Computed values

| compound | space group | theory | remark | formation enthalpy [eV atom⁻¹] |
|---|---|---|---|---|
| trigonal ordered Sn0.375Si0.625C | P3m1, No. 156 | rev-vdW-DF2 | - | 0.6 |
| tetragonal Au2CoMg3 | P4/mmm, No. 123 | LAK | doubtful: it includes the strain energy of another functional's geometry | -0.2 |
| cubic In3Pu | Pm-3m, No. 221 | PBEsol | - | -0.4 |
| cubic PtGaV6 | Pm-3, No. 200 | LDA | doubtful: it includes the strain energy of another functional's geometry | -0.3 |